Computed values

* ordered InP$_{0.75}$As$_{0.25}$ [P3m1], +0.8% [0001] uniaxial strain: DFT-HSE06 (remark: without LO-TO splitting) highest Γ-point phonon frequency 334 cm^-1
* SrNbNO$_2$ [P4mm]: DFT-PBEsol (remark: without LO-TO splitting) highest Γ-point phonon frequency 782 cm^-1
* Ni$_2$AuCu$_3$ [P4/mmm]: DFT-r2SCAN (remark: without LO-TO splitting) highest Γ-point phonon frequency 260 cm^-1
* PdIr$_7$Si$_4$ [I$\bar{4}$2m]: DFT-HSE06 (remark: without LO-TO splitting) highest Γ-point phonon frequency 418 cm^-1
* Zr$_2$Co$_2$Ag [Immm], with the lattice vectors of Zr$_2$Co$_2$Cu: DFT-PBEsol (remark: without LO-TO splitting) highest Γ-point phonon frequency 333 cm^-1
* TiV2C2 [Immm]: DFT-r2SCAN (remark: without LO-TO splitting) highest Γ-point phonon frequency 696 cm^-1
* LaPdAu2 [R3m]: DFT-HSE06 (remark: without LO-TO splitting) highest Γ-point phonon frequency 155 cm^-1
* RaMgPH [P3m1], (0001) biaxial strain, ε$_∥$ = +1%, ε$_⊥$ = 0: DFT-r2SCAN (remark: without LO-TO splitting) highest Γ-point phonon frequency 1033 cm^-1
* Ba$_2$AuAs [R3m]: DFT-PBEsol (remark: without LO-TO splitting) highest Γ-point phonon frequency 135 cm^-1
* AgAlSe2 [P-4m2], +0.75% biaxial strain in the (001) plane: DFT-PBEsol (remark: without LO-TO splitting) highest Γ-point phonon frequency 380 cm^-1
* Ba$_2$ScO$_3$F [P4/nmm], -0.8% [001] uniaxial strain: DFT-r2SCAN (remark: without LO-TO splitting) highest Γ-point phonon frequency 601 cm^-1
* YCuPdIn [F-43m], on the lattice of YPtPdIn: DFT-r2SCAN (remark: without LO-TO splitting) highest Γ-point phonon frequency 171 cm^-1
* Zr2NiZn [P4/mmm]: SevenNet-0 (machine-learned potential) (remark: without LO-TO splitting) highest Γ-point phonon frequency 178 cm^-1
* LaSb$_2$B$_2$N [I4/mmm]: PET-OMAD-S (machine-learned potential) (remark: without LO-TO splitting) highest Γ-point phonon frequency 1493 cm^-1
* Rb$_3$NbSeTe$_3$ [R3m], (0001) in-plane biaxial strain of +1.2%: DFT-r2SCAN (remark: without LO-TO splitting) highest Γ-point phonon frequency 317 cm^-1
* ZrAgPdAu [Pmmm]: DFT-HSE06 (remark: without LO-TO splitting) highest Γ-point phonon frequency 168 cm^-1
* Ba$_2$ReH$_7$ [Cm]: DFT-HSE06 (remark: without LO-TO splitting) highest Γ-point phonon frequency 2015 cm^-1
* Cd2Si2PSbAs2 [C2], +2% uniaxial strain along [010], other dimensions held: DFT-HSE06 (remark: without LO-TO splitting) highest Γ-point phonon frequency 449 cm^-1
* CsNa$_2$Bi [Pmmn], pressurized to 3 GPa: DFT-r2SCAN (remark: doubtful: the result may have an error that comes from the set-up or the analysis; without LO-TO splitting) highest Γ-point phonon frequency 175 cm^-1
* InGa$_2$BSb$_3$P [Cm], with the lattice vectors of InGa$_2$BAs$_3$P: DFT-r2SCAN (remark: without LO-TO splitting) highest Γ-point phonon frequency 684 cm^-1
* Ba$_2$MgAu [P3m1]: DFT-PBEsol (remark: without LO-TO splitting) highest Γ-point phonon frequency 208 cm^-1
* SrMgSb [I4/mmm], with the lattice vectors of CaMgSb: DFT-PBEsol (remark: without LO-TO splitting) highest Γ-point phonon frequency 260 cm^-1
* InY$_2$Ag [P4/mmm]: DFT-r2SCAN (remark: without LO-TO splitting) highest Γ-point phonon frequency 150 cm^-1
* ordered MgSe$_{0.4}$Te$_{0.6}$ [I$\bar{4}$m2], +0.8% [001] uniaxial strain: DFT-r2SCAN (remark: without LO-TO splitting) highest Γ-point phonon frequency 304 cm^-1
* GeAs$_2$Te$_4$ [R$\bar{3}$m], (0001) in-plane biaxial strain of +1.2%: r2SCAN+rVV10 (remark: without LO-TO splitting) highest Γ-point phonon frequency 194 cm^-1
* ZnAlSbTe [R3m]: DFT-PBEsol (remark: without LO-TO splitting) highest Γ-point phonon frequency 318 cm^-1
* Ag$_2$HgSiSTe$_3$ [Cm]: DFT (LDA) (remark: without LO-TO splitting) highest Γ-point phonon frequency 479 cm^-1
* Ba$_2$TlTaO$_6$ [Fm$\bar{3}$m]: DFT-HSE06 (remark: without LO-TO splitting) highest Γ-point phonon frequency 823 cm^-1
* Al$_4$AsS$_3$ [I4/mmm], +3.6% [001] uniaxial strain: DFT-r2SCAN (remark: without LO-TO splitting) highest Γ-point phonon frequency 300 cm^-1
* Nb$_3$Ni$_2$ [I4/mmm], with the lattice vectors of Nb$_3$Pd$_2$: DFT-PBEsol (remark: without LO-TO splitting) highest Γ-point phonon frequency 178 cm^-1
* Y$_2$PtTe [R$\bar{3}$m]: DFT-HSE06 (remark: without LO-TO splitting) highest Γ-point phonon frequency 177 cm^-1
* Be$_2$C$_3$ [Pnnm]: DFT-r2SCAN (remark: without LO-TO splitting) highest Γ-point phonon frequency 1880 cm^-1